beta-Si3N4, point defect Vac_Si, μ_tot(q = -2) = 0 μB, μ_tot(q = -3) = 1 μB
functional: HISS
remark: a lower electronic state was found; one vibration describes it poorly; such values missed their lab check
Huang-Rhys parameter for charge state -2, from the relaxed geometry of charge state -3: 28
effective vibrational quantum ħΩ at charge -2 along the generalized coordinate Q between charge states -2 and -3: 98 meV
Huang-Rhys parameter for charge state -3, from the relaxed geometry of charge state -2: 91
effective vibrational quantum ħΩ at charge -3 along the generalized coordinate Q between charge states -2 and -3: 37 meV

monoclinic HfO2 in P21/c, Re on Hf's site, net spin 2 μB at charge -1 and 3 μB at charge -2
functional: r2SCAN
remark: a lower electronic state was found; one charge is never the lowest (negative U); the spin is unsure; one vibration describes it poorly; from an extrapolated curve; such values missed their lab check
Huang-Rhys parameter for charge state -2, from the relaxed geometry of charge state -1: 130

α-quartz SiO2 in P3221, Mg on Si's site, net spin 0 μB at charge 0 and 1 μB at charge -1
functional: DD-r²SCAN
remark: it has rearranged away from the named sites; a lower electronic state was found; one vibration describes it poorly; such values missed their lab check
Huang-Rhys parameter for charge state 0, from the relaxed geometry of charge state -1: 69
effective vibrational quantum ħΩ at charge 0 along the generalized coordinate Q between charge states 0 and -1: 48 meV
Huang-Rhys parameter for charge state -1, from the relaxed geometry of charge state 0: 220
effective vibrational quantum ħΩ at charge -1 along the generalized coordinate Q between charge states 0 and -1: 28 meV

InGaZnO4 in P2/m, (H_i + O_i) complex, cation-ordered structure, total magnetic moment 1 μB for q = +2 and 0 μB for q = +1, metastable configuration at q = +1
functional: HISS
remark: the pair isn't bound at some charges; one vibration describes it poorly; such values missed their lab check
Huang-Rhys parameter for charge state +2, from the relaxed geometry of charge state +1: 34
effective vibrational quantum ħΩ at charge +2 along the generalized coordinate Q between charge states +2 and +1: 41 meV
Huang-Rhys parameter for charge state +1, from the relaxed geometry of charge state +2: 39
effective vibrational quantum ħΩ at charge +1 along the generalized coordinate Q between charge states +2 and +1: 42 meV
PL FWHM (0 K, electron capture, initial charge +2): 0.47 eV

α-Al2O3, point defect Vac_Al, net magnetization 2 μB (q = +1), 3 μB (q = 0), metastable geometry for q = 0
functional: r2SCAN
remark: the spin is unsure; a lower electronic state was found; one vibration describes it poorly; one charge would lose its carrier to a band; from an extrapolated curve; such values missed their lab check
Huang-Rhys parameter for charge state +1, from the relaxed geometry of charge state 0: 23

diamond cubic Si in Fd-3m, Ge on Si's site next to a vacancy of Si, net spin 1 μB at charge -1 and 0 μB at charge -2, in a metastable form at charge -1
functional: HISS
remark: one vibration describes it poorly; such values missed their lab check
Huang-Rhys parameter for charge state -1, from the relaxed geometry of charge state -2: 28
effective vibrational quantum ħΩ at charge -1 along the generalized coordinate Q between charge states -1 and -2: 16 meV
Huang-Rhys parameter for charge state -2, from the relaxed geometry of charge state -1: 17
effective vibrational quantum ħΩ at charge -2 along the generalized coordinate Q between charge states -1 and -2: 18 meV
PL FWHM (0 K, hole capture, initial charge -2): 0.07 eV

monoclinic ZrO2 in P21/c, Cr on Zr's site, net spin 3 μB at charge -1 and 4 μB at charge -2
functional: HISS
remark: one vibration describes it poorly; such values missed their lab check
Huang-Rhys parameter for charge state -1, from the relaxed geometry of charge state -2: 55
effective vibrational quantum ħΩ at charge -1 along the generalized coordinate Q between charge states -1 and -2: 37 meV
Huang-Rhys parameter for charge state -2, from the relaxed geometry of charge state -1: 58
effective vibrational quantum ħΩ at charge -2 along the generalized coordinate Q between charge states -1 and -2: 22 meV

GaN, (As_N + Vac_Ga) complex, μ_tot(q = 0) = 1 μB, μ_tot(q = -1) = 0 μB
functional: HISS
remark: the same atoms are lower as another defect; it has rearranged away from the named sites; one vibration describes it poorly; one charge is never the lowest (negative U); such values missed their lab check
Huang-Rhys parameter for charge state 0, from the relaxed geometry of charge state -1: 51
effective vibrational quantum ħΩ at charge 0 along the generalized coordinate Q between charge states 0 and -1: 29 meV
Huang-Rhys parameter for charge state -1, from the relaxed geometry of charge state 0: 58
effective vibrational quantum ħΩ at charge -1 along the generalized coordinate Q between charge states 0 and -1: 22 meV
PL FWHM (0 K, hole capture, initial charge -1): 0.30 eV

4H-SiC in P63mc, N on C's site next to interstitial H, on the quasi-cubic site of C, net spin 0 μB at charge +2 and 1 μB at charge +1
functional: DD-r²SCAN
remark: a lower electronic state was found; it has rearranged away from the named sites; one charge is never the lowest (negative U); the pair isn't bound at some charges; one vibration describes it poorly; from an extrapolated curve; such values missed their lab check
Huang-Rhys parameter for charge state +1, from the relaxed geometry of charge state +2: 19

AlN, point defect Si_N, net magnetization 0 μB (q = +5), 1 μB (q = +4), metastable geometry for q = +4
functional: HISS
remark: the same atoms are lower as another defect; it has rearranged away from the named sites; one charge is never the lowest (negative U); an unsure charge correction; one vibration describes it poorly; such values missed their lab check
Huang-Rhys parameter for charge state +5, from the relaxed geometry of charge state +4: 48
effective vibrational quantum ħΩ at charge +5 along the generalized coordinate Q between charge states +5 and +4: 45 meV
Huang-Rhys parameter for charge state +4, from the relaxed geometry of charge state +5: 54
effective vibrational quantum ħΩ at charge +4 along the generalized coordinate Q between charge states +5 and +4: 27 meV